Simulation summary

r2SCAN on HSE06 geometries gives Ga on Hf's site in HfZrO4 (space group Pc) (polar orthorhombic phase, Hf and Zr in alternate (001) planes, charge 0, spin 1/2, about C1 symmetry, nucleus: Hf with 7 O at 2.03 to 2.28 Å, 4.7 Å from the atom with the most spin) (remark: a lower, rearranged state exists) a spin-up minus spin-down electron count in the atom's Voronoi cell of 0.001 electrons.
DFT-HSE06 predicts that a magnesium-for-silicon substitution (Mg(Si)) in β-trisilicon tetranitride (charge 0, spin 1, about Cs symmetry, nucleus: Si with 4 N at 1.72 to 1.73 Å, 4.12 Å from the atom with the most spin, mean of 3 alike) has a spin-up minus spin-down electron count in the atom's Voronoi cell of 0.000 electrons, a s-orbital spin population in the atom's PAW sphere of -0.003 electrons, an atomic p spin population ρp (PAW sphere) of -0.008 electrons and a d-projected spin magnetization within the atom's PAW sphere of 0.006 electrons.